When trifluoroacetylacetone (enol) adsorbed on β-Si3N4(0001) with 6.0 NH2 and 6.0 NH per nm² (molecular adsorbate, areal density 0.67 nm⁻²) is calculated with r²SCAN+rVV10 (remark: at best metastable, as a reacted form is lower in r2SCAN+rVV10), the Bader net charge on the adsorbed molecule or its fragments is -0.02 e and the VL shift upon adsorption is 0.23 eV.